Within PBE0-D3(BJ)//ωB97X-D3(BJ), the gas-phase dissociative electron attachment e⁻ + GaH3(thf) → GaH2(thf) + H⁻ (thf: tetrahydrofuran) (remark: not checked against measurements) is found to have a thermochemical threshold energy at 0 K of 2.81 eV.
the gas-phase ion-pair formation e⁻ + thiophene → C4H3S⁺ (SMILES [c]1ccsc1) + H⁻ + e⁻ was studied in CCSD(T)//ωB97X-D3(BJ) (remark: not checked against measurements; a ground state's spin is unsure), where its thermochemical threshold energy at 0 K equals 12.92 eV.